Q: What does DFT-HSE06 give for a Ti-for-Al substitution in GaAlSb2 (gallium aluminum antimonide) (space group P-4m2) (an ordered alloy)?
A: The minimum Ti–Sb interatomic distance in charge state 0 is 2.73 Å, the Δr(Ti) from the lattice site, q = 0 is 0.04 Å, the minimum Ti–Sb interatomic distance in charge state -1 is 2.74 Å and the Δr(Ti) from the lattice site, q = -1 is 0.02 Å.